According to r2SCAN+rVV10, the reaction Se-Se + H2 → Se-H + H-Se of one molecule with one Se-Se bond in amorphous GeSe2 network (lowest value found among bonds of this type) (remark: this method missed its lab check on reaction energies; a learned potential made the glass) has a reaction energy (from the free gas and the empty glass, negative if favourable) of -0.31 eV.